Simulation summary

hexagonal Al3Zn10Li2Cs (P-62m, #189) (compare: mixture) was studied in BEEF-vdW (remark: relaxed again to a volume 9% larger than its try's), where its formation energy calculated with the BEEF-vdW functional equals -0.067 eV per atom, its σ(ΔE_f) over the BEEF-vdW ensemble equals 0.044 eV per atom, its spread in the energy relative to the mixture of competing phases equals 27 meV per atom and its proportion of ensemble members predicting it to be more stable than the competing-phase mixture equals 43 %. Within BEEF-vdW, orthorhombic Ti3BN (Pnma, #62) (compare: mixture) is found to have a formation energy calculated with the BEEF-vdW functional of -1.065 eV per atom, a σ(ΔE_f) over the BEEF-vdW ensemble of 0.090 eV per atom, a spread in the energy relative to the mixture of competing phases of 4 meV per atom and a proportion of ensemble members predicting it to be more stable than the competing-phase mixture of 0.00 %. Within BEEF-vdW, trigonal Ti4Au2N3 (P-3m1, #164) (compare: mixture) is found to have a formation energy calculated with the BEEF-vdW functional of -1.210 eV per atom, a σ(ΔE_f) over the BEEF-vdW ensemble of 0.173 eV per atom, a spread in the energy relative to the mixture of competing phases of 27 meV per atom and a proportion of ensemble members predicting it to be more stable than the competing-phase mixture of 39 %. tetragonal FeNdSi (P4/nmm, #129) (compare: mixture) was studied in BEEF-vdW, where its formation energy calculated with the BEEF-vdW functional equals -0.519 eV per atom, its σ(ΔE_f) over the BEEF-vdW ensemble equals 0.089 eV per atom, its spread in the energy relative to the mixture of competing phases equals 29 meV per atom and its proportion of ensemble members predicting it to be more stable than the competing-phase mixture equals 77 %. triclinic CeSr23PoTe7O48 (P-1, #2) (compare: mixture) was studied in BEEF-vdW, where its formation energy calculated with the BEEF-vdW functional equals -2.387 eV per atom, its σ(ΔE_f) over the BEEF-vdW ensemble equals 0.259 eV per atom, its spread in the energy relative to the mixture of competing phases equals 5 meV per atom and its proportion of ensemble members predicting it to be more stable than the competing-phase mixture equals 1 %. Within BEEF-vdW, orthorhombic ReW2Si6 (Fmmm, #69) (compare: mixture) is found to have a formation energy calculated with the BEEF-vdW functional of -0.288 eV per atom, a σ(ΔE_f) over the BEEF-vdW ensemble of 0.270 eV per atom, a spread in the energy relative to the mixture of competing phases of 29 meV per atom and a proportion of ensemble members predicting it to be more stable than the competing-phase mixture of 8 %. Within BEEF-vdW, orthorhombic NiMg5Nd (Cmcm, #63) (compare: mixture) is found to have a formation energy calculated with the BEEF-vdW functional of -0.149 eV per atom, a σ(ΔE_f) over the BEEF-vdW ensemble of 0.036 eV per atom, a spread in the energy relative to the mixture of competing phases of 6 meV per atom and a proportion of ensemble members predicting it to be more stable than the competing-phase mixture of 81 %. Within BEEF-vdW, rhombohedral ordered YTe0.5Se0.5 (R-3m, #166) (compare: structure) is found to have a formation energy calculated with the BEEF-vdW functional of -1.522 eV per atom, a σ(ΔE_f) over the BEEF-vdW ensemble of 0.175 eV per atom, an ensemble standard deviation of the energy relative to the lower-energy structure reported in its trial of 10 meV per atom and a proportion of the ensemble in which it is energetically favoured over the lower-lying structure from its trial report of 0.00 %. Within BEEF-vdW, Ta7V7MoPoO40 (Cm) (compare: mixture) is found to have a formation energy calculated with the BEEF-vdW functional of -2.481 eV per atom, a σ(ΔE_f) over the BEEF-vdW ensemble of 0.237 eV per atom, a spread in the energy relative to the mixture of competing phases of 3 meV per atom and a proportion of ensemble members predicting it to be more stable than the competing-phase mixture of 0.00 %. Within BEEF-vdW, rhombohedral Sc4Sr3O9 (R3, #146) (compare: mixture) is found to have a formation energy calculated with the BEEF-vdW functional of -3.308 eV per atom, a σ(ΔE_f) over the BEEF-vdW ensemble of 0.336 eV per atom, a spread in the energy relative to the mixture of competing phases of 12 meV per atom and a proportion of ensemble members predicting it to be more stable than the competing-phase mixture of 4 %. Within BEEF-vdW, cubic Rh3Ni (Pm-3m, #221) (compare: elements) is found to have a formation energy calculated with the BEEF-vdW functional of 0.032 eV per atom and a σ(ΔE_f) over the BEEF-vdW ensemble of 0.016 eV per atom. MnPdTe (F-43m) (compare: mixture) was studied in BEEF-vdW, where its formation energy calculated with the BEEF-vdW functional equals -0.268 eV per atom, its σ(ΔE_f) over the BEEF-vdW ensemble equals 0.190 eV per atom, its spread in the energy relative to the mixture of competing phases equals 57 meV per atom and its proportion of ensemble members predicting it to be more stable than the competing-phase mixture equals 4 %. Within BEEF-vdW, orthorhombic Y2CaSb3 (Immm, #71) (compare: mixture) is found to have a formation energy calculated with the BEEF-vdW functional of -1.007 eV per atom, a σ(ΔE_f) over the BEEF-vdW ensemble of 0.198 eV per atom, a spread in the energy relative to the mixture of competing phases of 24 meV per atom and a proportion of ensemble members predicting it to be more stable than the competing-phase mixture of 0.00 %. RbZrTi4NbSi10As2 (Imm2) (compare: mixture) was studied in BEEF-vdW, where its formation energy calculated with the BEEF-vdW functional equals -0.559 eV per atom, its σ(ΔE_f) over the BEEF-vdW ensemble equals 0.151 eV per atom, its spread in the energy relative to the mixture of competing phases equals 13 meV per atom and its proportion of ensemble members predicting it to be more stable than the competing-phase mixture equals 0.00 %. Within BEEF-vdW, hexagonal Ir3Os3Re (P6_3/m, #176) (compare: elements) is found to have a formation energy calculated with the BEEF-vdW functional of -0.093 eV per atom and a σ(ΔE_f) over the BEEF-vdW ensemble of 0.021 eV per atom. Y7Th2C3N3F6 (Cm) (compare: mixture) was studied in BEEF-vdW, where its formation energy calculated with the BEEF-vdW functional equals -2.226 eV per atom, its σ(ΔE_f) over the BEEF-vdW ensemble equals 0.212 eV per atom, its spread in the energy relative to the mixture of competing phases equals 10 meV per atom and its proportion of ensemble members predicting it to be more stable than the competing-phase mixture equals 2 %.